First-principles data

Compound & Space group & System & Functional & Remark & Highest thermodynamically stable charge state [e] \\
\hline
HfZrO4 & P-1 & Ge on Hf's site, an ordered alloy & hybrid DFT (HSE06) & the carriers may be the host's own; a charge may not be stable & 2 \\